VTl₂SCl₅ [I4mm] | r²SCAN | m_e* 1.79 mₑ
KClF₆ [R-3m] | GGA-PBEsol (remark: doubtful) | m_e* 1.84 mₑ
C₃H₅N₉ [P-1], -1% biaxial strain in the (001) plane | rVV10 | m_e* 2.42 mₑ
C₂₀H₈Br₂Mn₂O₈S₂ [P-1] | r²SCAN+rVV10 (remark: doubtful) | m_e* 3.62 mₑ
ZnBa₂SeO₆ [R-3m] | r²SCAN | m_e* 0.35 mₑ
LaLiCdAs2 [P3m1] | LDA (remark: doubtful) | m_e* 0.47 mₑ
Al₄GaBP₆ [Cm], +3% uniaxial strain along [010], other dimensions held | GGA-PBEsol | m_e* 0.38 mₑ
Zn₄BeMgSe₆ [P3m1] | r²SCAN | m_e* 0.16 mₑ
SnCaO₂ [Pmmn] | LDA | m_e* 0.43 mₑ
Tl₂PdF₆ [P-3m1] | GGA-PBEsol | m_e* 2.74 mₑ
alpha-trisilicon tetranitride, +3.6% shear strain between [0001] and [11-20] | GGA-PBEsol | m_e* 0.67 mₑ; vs experiment: Si3N4 (amorphous): electron mass 0.5 m_e (film, approximate value)
CdMg4S3Te2 [Imm2] | GGA-PBEsol | m_e* 0.21 mₑ
Na₄TeO₅ [I4], +0.5% biaxial strain in the (110) plane | HSE | m_e* 0.48 mₑ
PtSnS₄ [Imma], on the lattice of SnPtSe4 | r²SCAN | m_e* 0.55 mₑ
CdK₂SiTe₄ [Fmm2] | GGA-PBEsol | m_e* 0.42 mₑ
Bi₄STe₅ [Cm] | LDA | m_e* 0.14 mₑ
HP1-SiS2 [P21/c], -2.4% uniaxial strain along [001] | HSE06+D3 | m_e* 0.64 mₑ
Al₇PAs₆ [R3m], -1% biaxial strain in the (0001) plane | GGA-PBEsol | m_e* 0.31 mₑ
WS₂ (tungsten disulphide) [P-6m2] | GFN1-xTB (tight binding) (remark: doubtful: it relaxed to a cell whose proportions differ from the given one's by over 8%) | m_e* 0.60 mₑ
W₃Se₂Te₄ [P3m1], +1.6% uniaxial strain along [1-100] | r²SCAN+rVV10 | m_e* 0.43 mₑ
PbGe₃O₈ [C2/m] | GGA-PBEsol | m_e* 0.16 mₑ
AlWO₄ [C2/m], +2.4% biaxial strain in the (001) plane | GGA-PBEsol (remark: doubtful) | m_e* 2.05 mₑ
K₄RbCsI₆ [C2/m] | r²SCAN | m_e* 0.35 mₑ
AlN (aluminium nitride) [Fm-3m], -0.75% uniaxial strain along [001] | WC | m_e* 0.40 mₑ
ZrHf₂S₅Se [P3m1] | r²SCAN+D3(BJ) | m_e* 0.71 mₑ
BiCaBaBr [R-3m], -4.5% uniaxial strain along [1-100] | TASK (remark: doubtful) | m_e* 0.86 mₑ
C2H16B9N [P21] | rVV10 (remark: doubtful) | m_e* 2.00 mₑ
C28H30O2S2 [P-1], at 2 GPa | r²SCAN+D3(BJ) (remark: doubtful: the cell isn't fully relaxed) | m_e* 1.26 mₑ
AlGa₃BP₅ [R3m] | BEEF-vdW | m_e* 0.21 mₑ
F (elemental fluorine) [Fmmm], at 6 GPa | r²SCAN+D3(BJ) | m_e* 1.11 mₑ
Ta₂AlLaO₈ [P2] | GGA-PBEsol (remark: doubtful) | m_e* 3.10 mₑ
AgK₃H₄ [Imm2] | GGA-PBEsol | m_e* 0.69 mₑ